Calculated properties

P₂I₃Cl₁₁ (Cm) | r2SCAN+D4 | density: 2.44 g/cm³
titanium(II) sulfide (Pm3̄m) | GGA-PBE | density: 4.66 g/cm³ | energy above competing phases: 379 meV/atom | cohesive energy: 5.28 eV/atom | states at Fermi level: 0.36 per eV per atom; vs experiment: TiS (rhombohedral, high temperature form): density = 4.5 g/cm³